Computed values

## (100)-oriented tetragonal Heusler FeRh2Sn surface, d_slab = 6.1 Å
PBEsol+DMFT results
maximum dynamically screened moment of a d shell in the paramagnetic state: 2.937 μ_B
largest instantaneous d-electron local moment: 3.042 μ_B

## Nb-Pd compound NbPd2 (Immm), (010) surface, d_slab = 9.8 Å
TASK results
calculated energy gap: 0.00 eV